Computed values

| compound | space group | system | theory | remark | result |
|---|---|---|---|---|---|
| fluorinated monoclinic HfO2(-111), with 18.3 F per nm² | - | Si atom (bonded to O and 3 C) of intact adsorbed SiMe3(OMe), coverage 0.76 per nm² | HSE06 ΔSCF on r2SCAN+rVV10 geometries | its lab check passed, but had no case like this; the surface is metastable, as it has a lower form; a bond of the surface opens | Si 2p3/2 binding energy (referenced to the vacuum level of the adsorbate-free surface, calibrated to one measured line) 108.22 eV |
| CuAl2 | I4/mcm | randomly placed Sn atoms on Al sites, 11.9 per 100 lattice sites, or 18% of the Al sites, atoms at rest, averaged over directions | LDA + Kubo-Greenwood on PBEsol geometries | - | residual resistivity ρ$_{0}$ 5.7 μΩ cm; residual electrical resistivity normalized by defect concentration 0.48 μΩ cm per % of sites |
| H-terminated Si(110) (one H per surface Si atom) | - | etch step (*Si)(*SiH)Si(OH)2 + H2O(g) + H2O(g) → (*Si)Si(OH)3 + *SiH2 + H2O(g) (H2O breaking the Si-Si chain bond, with a second H2O as the proton's relay; once the site has reacted with 1 H2O), 1.25 nm² cell | r2SCAN+rVV10 | - | Si-O distance at the transition state (a bond that the reaction forms) 1.71 Å; O-H distance at the transition state (a bond that the reaction forms) 1.07 Å; Si-H distance at the transition state (a bond that the reaction forms) 2.00 Å; O···H distance in the TS, shorter of the two bonds that break 1.09 Å; transition-state O-H bond length, longer of the two bonds broken 1.40 Å; TS bond distance of the Si–Si bond cleaved in the reaction 3.12 Å |
| α-cristobalite SiO$_{2}$(101) with 4.9 Q³ silanols/nm² | - | O atom (in C7H9O3Ru; bonded to 2 O) of the adsorbed product of the step O-Ru(EtCp)* + O3 → O-Ru(EtCpO3)* (earlier: Ru(EtCp)(dmpd) binds at O-H and loses dmpd as Hdmpd; dmpd = 2,4-dimethylpentadienyl), coverage 0.61 per nm² | r2SCAN+rVV10 | the product may have lower forms | minimum bond distance r$_{min}$(O–O) 1.44 Å; longest O–O bond 1.45 Å; height relative to the topmost heavy atom of the surface before adsorption 3.1 Å |
| anion-doped polar o-HfO$_{2}$ with 3.12% of the anion sites occupied by C and 3.12% of the O sites vacant as charge compensation | - | stress-free, Hf32C2O60 cell | DFT (LDA) | not checked against measurements | unit-cell dimension a 5.176 Å; lattice parameter b 4.947 Å; c 5.027 Å |
| baddeleyite (ZrO$_{2}$) | - | pair made of F in an interstitial position and a Ti substitutional on Zr ($\mathrm{F_{i}}$–$\mathrm{Ti_{Zr}}$), charge -2, spin 1/2, about C1 symmetry, nucleus: Zr with 7 O at 2.03 to 2.33 Å, 3.74 Å from the atom with the most spin | DD-PBE0 on HSE06 geometries | - | ∫(ρ↑ − ρ↓) dV over the atom's Voronoi cell 0.005 electrons |
| titanium tantalum nitride (TiTaN$_{2}$) | I4$_{1}$/amd | Be substitutional on Ta ($\mathrm{Be_{Ta}}$), an ordered alloy | RPBE on r2SCAN geometries | not checked against measurements | dissolution energy of Be with elemental bulk Be and Ta as reference states 0.42 eV |
| single chlorine atom on an unsupported h-BN monolayer missing one nitrogen atom | - | the relaxed defect's two sides differ, and one is called the upper | transition-state theory on RPBE-D3(0) on r2SCAN+rVV10 geometries | not checked against measurements; the atom probably desorbs more easily than it passes; assumes that the spin changes freely; rough, by a factor of ten or more; no tunnelling | log10 of the hopping rate through the sheet in s⁻¹ from the landing site of a guest approaching from above, 25 °C -83.1; log10 of the hopping rate through the sheet in s⁻¹ from the landing site of a guest approaching from above, 400 °C -30.1 |
| beta-Ga2O3 | C2/m | Ir on Ga's site, charge +1, spin 1/2, on the Ga site with 6 O at a mean 2.00 Å, about Cs symmetry, nucleus: Ga with 6 O at 1.92 to 2.10 Å, 3.1 Å from the atom with the most spin, mean of 2 alike | PBEsol on HSE06 geometries | - | ⁶⁹Ga quadrupole coupling constant 11.4 MHz; ∫(ρ↑ − ρ↓) dV over the atom's Voronoi cell 0.000 electrons |
| (CH3)2NNH2(ads) → CH3N(CH2)NH2(ads) + H(ads) on Ru(0001) at a CH2CHCHCH2 precoverage of 2.0 nm⁻² | - | supercell area of 1.02 nm² | harmonic transition-state theory on RPBE//rev-vdW-DF2 | any barrier to entering the layer is left out; may be too fast, as any rise to the separated fragments isn't counted | log10(reaction probability per collision from the gas) at 300 °C, site blocking by the layer ignored -13.3 |
| chlorine-on-oxygen substitutional defect in amorphous indium-gallium-zinc oxide (In:Ga:Zn molar ratio of 1:3:2) | - | at an O site originally bonded to Ga at 1.85 Å, In at 2.09 Å, In at 2.09 Å | HISS | a learned potential made the glass; not checked against measurements; one site in one model; one of its charges may have a lower form | trap depth E$_{c}$ − E$_{t}$ (+1/-1) -0.15 eV |
| the aqueous cleavage of the Al-P bond of AlCl2(H2O)-PH2 (a cluster model of AlP) by H3PO4 | - | 3 further explicit waters, etchant at 1 mol/L, a path on which the metal first binds the new group | PBE0-D3(BJ)/SMD//B3LYP-D4 | this method missed its lab check; includes the metal's uptake of water; the metal may hold too few waters | Gibbs free energy of the product complex relative to the separated reactants at 25 °C -98.7 kJ mol⁻¹ |
| diamond (C) | - | pair made of H in an interstitial position and a substitutional Si impurity ($\mathrm{H_{i}}$–$\mathrm{Si_{C}}$), net spin 1 μB at charge 0 and 0 μB at charge -1, in a metastable form at charge 0 | hybrid DFT (HSE06) | the pair isn't bound at some charges; such barriers missed their lab check, and real ones can be far lower | ΔE$_{b}$ for e⁻ capture (Marcus), initial charge state 0 1.67 eV |
| rhombohedral Sb$_{2}$Te$_{3}$ | R$\bar{3}$m | Ag substitutional on Sb ($\mathrm{Ag_{Sb}}$) | DD-RSH-CAM | a further charge may be stable; this method missed its lab check | highest stable charge state 0.00 e; lowest stable charge state q -2 e |
| vanadium aluminum carbide (V$_{2}$AlC) | P6$_{3}$/mmc | vacancy-assisted In migration, on Al's site, paired with a vacancy of Al | PBEsol on r2SCAN geometries | not checked against measurements | solute–vacancy binding energy (positive = attractive) 0.17 eV |
| a-InGaZnO (In:Ga:Zn = 3:2:1) | - | In atom (bonded to 5 O; 3.95 Å from the defect) at interstitial H (charge +1; as a hydroxyl; nearest metals Zn at 2.4 Å, In at 2.5 Å, Zn at 2.5 Å, Ga at 2.6 Å and Zn at 2.7 Å) | DFT (r2SCAN) | such values missed their lab check, which had only other elements; a learned potential made the glass | ¹¹⁵In NQCC (C_Q) 290 MHz; quadrupole asymmetry parameter η 0.17 |
| gaseous chloromethane (CH3Cl) | - | C atom (bonded to 3 H and Cl), isolated molecule | CCSD(T) with a fixed core hole on r2SCAN+rVV10 geometries | - | C 1s BE shift from C with 4 bonded H neighbors in CH$_{4}$ vapor 1.60 eV |
| SiO$_{2}$/GaN (polar faces) | - | O vacancy (charge +2; 4.1 Å into the amorphous SiO2 from the interface at the N face (000-1) of GaN; nearest its centre are Si at 2.0 Å, Si at 2.1 Å and O at 2.3 Å) in a stack | PBEsol on HSE06 geometries | atoms' shifts narrowly missed their lab check; one small model of the interface | defect-induced initial-state Si 2p core-level shift for one atom 2.0 Å from the defect center 2.86 eV; defect-induced initial-state Si 2p core-level shift for one atom 2.1 Å from the defect center 3.21 eV; defect-induced initial-state O 1s core-level shift for one atom 2.3 Å from the defect center 3.06 eV; mean initial-state O 1s core-level shift (CLS) in binding energy due to the defect for 2 atoms at 2.4 Å from its centre 2.79 eV; defect-induced initial-state O 1s core-level shift for one atom 2.6 Å from the defect center 2.81 eV; defect-induced initial-state O 1s binding-energy shift for one atom 2.7 Å from the defect center (lower-valued of 2 site types at that distance) 1.05 eV |
| amorphous ternary oxide containing gallium and zinc in a mole ratio of 1 to 5 | - | Zn atom (with a share of the trapped electrons; neighbours O at 1.89 and 1.93 Å; nearest metal Ga at 2.45 Å; 1.57 Å from the defect) at an O vacancy (charge 0; the missing O was bonded to 1 Ga and 2 Zn; nearest metals Zn at 1.6 Å, Zn at 1.6 Å, Ga at 1.6 Å, Zn at 3.2 Å and Zn at 3.4 Å) | HSE06 on r2SCAN geometries | such values missed their lab check; a learned potential made the glass | ⁶⁷Zn C_Q 36.4 MHz; quadrupole asymmetry parameter η 0.29 |
| Pd on Ta's site in amorphous Ni50Ta50 | - | mean over sites | DFT (r2SCAN) | not checked against measurements; a learned potential made the glass; only 2 sites gave a value; sites were chosen for an easy hop of the host's atom | binding energy with an adjacent tantalum vacancy, positive when binding is favorable -0.21 eV; hopping barrier to a neighbouring vacant Ta site 0.40 eV |
| pristine (111) facet of Al | - | ordered monolayer of the alkyne C20H38 (R-C≡CH → RCC* + ½ H2, R = octadecyl), 3.63 molecules per nm², 1 per cell | rev-vdW-DF2 | not checked against measurements; a thicker slab binds a little more weakly | reaction energy per molecule relative to the uncoated surface and gas-phase molecules (negative = favorable) -2.00 eV; SAM formation energy per area vs the unfunctionalized surface and gas-phase precursor (favorable when negative) -7.3 eV/nm² |
| *CH$_{3}$CH$_{2}$OH → *CH$_{2}$CH$_{2}$OH + *H on CH$_{2}$CHCHCH$_{2}$*-precovered Mo(110), 1.8 CH$_{2}$CHCHCH$_{2}$* nm⁻² | - | 1.12 nm² cell | r2SCAN+rVV10//rev-vdW-DF2 | not checked against measurements; the layer has a lower arrangement that the search missed | reaction energy with each species adsorbed separately -0.76 eV |
| amorphous In-Ga-Zn oxide (In:Ga:Zn = 5:1:6) | - | O atom (bonded to 1 In and 3 Zn; 3.67 Å from the defect) (the lower in coupling of 2 such) at interstitial H (charge +1; as a hydroxyl; nearest metals Zn at 2.2 Å, In at 2.5 Å, Zn at 2.5 Å, In at 2.5 Å and In at 2.6 Å) | DFT (r2SCAN) | such values missed their lab check; a learned potential made the glass | oxygen-17 quadrupolar coupling C_Q -2.10 MHz; quadrupole asymmetry parameter η 0.57 |
| bare In0.5Ga0.5As(110) | - | etch step *AsH + HF(g) → F (on 1 In) + *AsH-H (HF splitting its H-F bond; once the site has reacted with 1 HF), 1.46 nm² cell | r2SCAN+rVV10 | the alloy is an ordered stand-in; the saddle covers only a later part of the step; charges from the smooth valence density | Bader charge Q$_{B}$ (reacting In, TS) 1.20 e; Bader charge Q$_{B}$ (reacting As, TS) -0.15 e; Bader charge Q$_{B}$ (reacting F, TS) -0.72 e; Bader charge Q$_{B}$ (reacting H, TS) 0.23 e |